First-principles data

Compound, Space group, Case, Method, Remark, Result
tetragonal intermetallic V8Ni, I4/mmm, -, DFT (LDA), -, electronic DOS in a window of about ±0.2 eV centered on the Fermi energy 1.043 states/eV per atom
FePtAl2, P4/mmm, -, HSE12s, -, electronic DOS in a window of about ±0.2 eV centered on the Fermi energy 0.184 states/eV per atom; average v_F 7.013 10⁵ m/s; shear modulus (VRH average) 103.0 GPa; isotropic Young's modulus in the Voigt–Reuss–Hill (VRH) scheme 264.6 GPa; C11 281.1 GPa; C12 197.3 GPa
orthorhombic intermetallic Co5Ni3Ru2, Amm2, -, DFT (r2SCAN), -, electronic DOS in a window of about ±0.2 eV centered on the Fermi energy 1.005 states/eV per atom; spin polarization ratio near the Fermi energy -34.30 %; maximum local spin moment 1.920 μ_B
hexagonal zirconium manganese gallium carbide (ZrMnGaC), P-6m2, on the lattice of TiMnGaC, TM, -, electronic DOS in a window of about ±0.2 eV centered on the Fermi energy 0.577 states/eV per atom; spin polarization ratio near the Fermi energy -16.26 %; maximum local spin moment 1.271 μ_B
orthorhombic intermetallic WNiGa, Cmmm, on the lattice of WNiAl, SG4, -, electronic DOS in a window of about ±0.2 eV centered on the Fermi energy 0.587 states/eV per atom
tetragonal intermetallic CoPt4, I4/mmm, +1.6% biaxial strain in the (001) plane, DFT-PBEsol, -, electronic DOS in a window of about ±0.2 eV centered on the Fermi energy 1.453 states/eV per atom; spin polarization ratio near the Fermi energy -10.50 %; maximum local spin moment 1.919 μ_B; orbital magnetic moment of the most magnetic element 0.060 μ_B; ⟨σ_∥⟩ (tension positive) 5.038 GPa
Li8Ge, I4/mmm, -, mBEEF, -, electronic DOS in a window of about ±0.2 eV centered on the Fermi energy 0.303 states/eV per atom
cubic intermetallic CuIr7, Fm-3m, -2% biaxial strain in the (001) plane, DFT-PBEsol, "doubtful: the average over energy may be far from the value at the Fermi level itself, and can even change the other way", electronic DOS in a window of about ±0.2 eV centered on the Fermi energy 1.261 states/eV per atom